DFT results

gaseous ZrCl(OH)2, name: chlorodihydroxozirconium | ωB97X-D3(BJ) | Zr–Cl distance 2.375 angstrom | Zr–O distance (center to ligand) 1.919 angstrom | Cl-Zr-O bond angle 120 ° | O–Zr–O interatomic angle 120 °
gaseous ZrCl3(NH2)⁻, doublet, anion of: amidotrichlorozirconium | ωB97X-D3(BJ) | Zr–Cl distance (center to ligand) 2.448 angstrom | Zr–N distance 2.065 angstrom | smallest angle between two Zr–Cl bonds at the same Zr atom 103 ° | widest Cl–Zr–Cl angle 126 ° | min ∠Cl-Zr-N 101 ° | maximum Cl–Zr–N valence angle 124 °
gaseous ZrCl3(NEt2)⁺, doublet, cation of: trichloro(diethylamido)zirconium | ωB97X-D3(BJ) | Zr–Cl distance (center to ligand) 2.287 angstrom | Zr–N distance 2.214 angstrom | smallest angle between two Zr–Cl bonds at the same Zr atom 110 ° | widest Cl–Zr–Cl angle 115 ° | min ∠Cl-Zr-N 102 ° | maximum Cl–Zr–N valence angle 109 °
gaseous ZrCl(NH2)3⁻, doublet, anion of: triamidochlorozirconium | ωB97X-D3(BJ) (remark: the ion is at best metastable) | Zr–Cl distance 2.538 angstrom | shortest Zr–N bond length (central atom to ligand) 2.103 angstrom | max. central atom-ligand distance d(Zr-N) 2.116 angstrom | min ∠Cl-Zr-N 92 ° | maximum Cl–Zr–N valence angle 159 ° | smallest angle between two Zr–N bonds at the same Zr atom 95 °
gaseous ZrClBr2⁺, singlet, cation of: dibromochlorozirconium | ωB97X-D3(BJ) | Zr–Cl distance 2.250 angstrom | Zr–Br distance (center to ligand) 2.390 angstrom | Br–Zr–Br interatomic angle 110 ° | Br-Zr-Cl bond angle 110 °
gaseous ZrCl2(OtBu)⁺, singlet, cation of: (tert-butoxo)dichlorozirconium | ωB97X-D3(BJ) | Zr–Cl distance (center to ligand) 2.283 angstrom | Zr–O distance 1.812 angstrom | Cl–Zr–Cl interatomic angle 112 ° | Cl-Zr-O bond angle 109 °
gaseous ZrCl3(SH) | PBE0-D3(BJ) | Zr-L bond length (L bound through Cl) 2.323 angstrom | Zr-L bond length (L bound through S) 2.412 angstrom | central Zr atomic charge from intrinsic atomic orbitals 1.22 e | Q_Bader of the central Zr 2.31 e
gas-phase ligand-exchange reaction ZrCl4 + Al(C2H5)3 → Zr(C2H5)Cl3 + Al(C2H5)2Cl | ωB97X-D3(BJ) | first reactant's reacting Zr–Cl bond length 2.31 angstrom | Mayer bond order (MBO) of the reactive Zr–Cl bond in the first reactant 1.12 | Hirshfeld charge of Zr in the first reactant 0.63 e | separation between the Al and C atoms of the second reactant's reacting bond 1.96 angstrom | Mayer bond order of the second reactant's reacting aluminum–carbon bond 1.03 | Al Hirshfeld charge (reactant 2) 0.57 e